Simulation summary

Task: estimate the DFT-HSE06 result for hydrogen at an interstitial site (H<sub>i</sub>) in 3C-carborundum (F-43m).
Answer: shortest H–C bond length, q = +1 1.11 Å and shortest H–Si bond length, q = -1 1.82 Å